DFT results

SrPd2Zn3 [P6/mmm] by r²SCAN with the coupling to phonons -> Sommerfeld coefficient γ in r2SCAN, with any correction for spin-orbit coupling 8.09 mJ/(mol K²)
BiScSe2 [R-3m] by r²SCAN+rVV10 -> spin polarisation of the current, negative for the minority spin 0.00 %, root-mean-square Fermi velocity 10.74 10⁵ m/s, lowest plasma frequency of any direction 0.72 eV, resistivity times mean free path 31.6 10⁻¹⁶ Ω m², resistivity times mean free path, along the best axis 21.3 10⁻¹⁶ Ω m², resistivity times mean free path, along the worst axis 944.2 10⁻¹⁶ Ω m²
In₂Mg₂Te₅ [#164], temperature: 300, mass of: In, mass: 69.7 by Boltzmann equation in r²SCAN+rVV10, with In's mass set to 69.7 -> mean lattice thermal conductivity at 300 K by the Boltzmann equation in r2SCAN, with one element's mass changed 1.61 W/(m K), lattice thermal conductivity in its best direction at 300 K by the Boltzmann equation in r2SCAN, with one element's mass changed 2.11 W/(m K), lattice thermal conductivity in its worst direction at 300 K by the Boltzmann equation in r2SCAN, with one element's mass changed 0.62 W/(m K), ratio of the best direction's lattice thermal conductivity to the worst's at 300 K by the Boltzmann equation in r2SCAN, with one element's mass changed 3.40, mean lattice thermal conductivity with one isotope of each element at 300 K by the Boltzmann equation in r2SCAN, with one element's mass changed 1.62 W/(m K), mean width of the phonons, as a share of their frequency, at 300 K by the Boltzmann equation in r2SCAN, with one element's mass changed 5.11 %
Cu2MgSnSe4 [I-4], wavelength: 230 by HSE06 with independent particles -> absorption coefficient at 230 nm on HSE06's bands 72.86 per μm, electronic permittivity by independent particles on HSE06's bands 7.00
cerium zirconate pyrochlore by r²SCAN (remark: the magnetic order is undecided) -> magnetic moment 0.18 μB/atom
Rh₅Ti₄Ca [#123] by anisotropic Eliashberg theory in r²SCAN -> superconducting temperature by anisotropic Eliashberg theory in r2SCAN, with any correction for spin-orbit coupling 11.0 K
AlBa₄Si₃ [#25] by r²SCAN -> shear modulus 20 GPa, Young's modulus 49 GPa
FeCu₂PbSe₄ [#121] by r²SCAN (remark: without scattering by electrons or spins; metallic, and in good metals electrons carry most of the heat; the lattice part leaves out scattering by electrons, so may be too high) -> lattice thermal conductivity along a at 300 K by the Boltzmann equation in r2SCAN 2.91 W/(m K), lattice thermal conductivity along b at 300 K by the Boltzmann equation in r2SCAN 2.91 W/(m K), lattice thermal conductivity along c at 300 K by the Boltzmann equation in r2SCAN 2.19 W/(m K), mean lattice thermal conductivity with one isotope of each element at 300 K by the Boltzmann equation in r2SCAN 2.69 W/(m K), lattice thermal conductivity in its best direction at 300 K by the Boltzmann equation in r2SCAN 2.91 W/(m K)
Ca₄Te₃Se [#115] by DD-RSH-CAM with spin-orbit coupling -> calculated excess of the least direct gap over the band gap by DD-RSH-CAM 0.06 eV
V₄CN [#12] by r²SCAN -> volume 10.6 Å³/atom
pyrochlore V₂Er₂O₇ by r²SCAN -> bulk modulus 219 GPa
MnP-type palladium monogermanide [#62], gap: HSE06, wavelength: 248, period: 100, width: 30, height: 150 by Meep, on PBEsol -> wire-grid extinction ratio at 248 nm 29.4 dB, wire-grid transmittance at 248 nm 47 %